Simulation summary

* Sn4Ge3Si5 in Cm, No. 8, -1% isotropic strain within the (010) plane: revPBE volume per atom 28.9 Å³/atom
* Hf4ZrCN4 in Imm2, No. 44, -0.8% isotropic strain within the (001) plane: r2SCAN meta-GGA calculated electronic band gap 0.00 eV
* Pb2ZrTiO6 in P4/mmm, No. 123: DFT (PBEsol) (remark: doubtful) electron effective mass 0.27 m_0
* wurtzite Si0.5Ge0.5, -1% axial strain in the [1-100] direction: r2SCAN meta-GGA volume per atom 21.2 Å³/atom
* GaAl2Sb3 in Imm2, No. 44: DFT (PBEsol) volume per atom 29.1 Å³/atom
* Ni2Fe3 in Immm: MACE-MPA-0 (machine-learned potential) (remark: without LO-TO splitting) highest phonon wavenumber at q = 0 (without LO–TO splitting) 228 cm^-1
* Zn4Sb2S in P4/mmm, No. 123: DFT-LDA (remark: doubtful) DOS within ~0.2 eV of E_F 0.279 states/eV per atom
* VTiNbO6 in Cm, -3% biaxial strain in the (001) plane: r2SCAN meta-GGA net spin moment 0.22 μB/atom
* CoNiSi in F-43m, No. 216: SevenNet-l3i5 (machine-learned potential) bulk modulus K 177 GPa
* Sr2GaAl2Ge in Pmm2, No. 25: DFT (PBE) (remark: doubtful: it includes the strain energy of another functional's geometry) formation energy from the elements -0.44 eV per atom
* InBPSb in Pmm2: SCAN DOS within ~0.2 eV of E_F 0.424 states/eV per atom, avg. Fermi velocity v_F 7.057 10⁵ m/s
* RuTiCN in P63mc, No. 186, pressure: 4 GPa: DFT (PBEsol) DOS within ~0.2 eV of E_F 0.446 states/eV per atom